{"compound": "L12 Ag3Au", "space_group": "Pm-3m", "system": "on the lattice of Ag3In", "method": "WC", "calculated band gap [eV]": 0.00}
{"compound": "Pb5S4Te", "space_group": "I4/m, No. 87", "method": "PBEsol", "remark": "doubtful: the gap is so narrow that the bands may be crossed or inverted", "calculated band gap [eV]": 0.13}